First-principles data

a near-interface W vacancy in the amorphous HfO2/monolayer WS2 stack (distance 3.1 Å from interface 2 into the WS2 monolayer, site bonded to 6 S atoms) was studied in HISS (remark: one site in one model; includes a wider rearrangement of the stack; not converged with the cell's size; the same calculation in HSE06 missed its lab check), where its trap level Et(+3/+2) measured from EV of the WS2 monolayer equals 0.40 eV.